[GFN1-xTB (tight binding)] 6H-silicon carbide (P63mc, #186), starting from P63mc structure 2: total energy with respect to the P3m1 structure = -2.83 meV/atom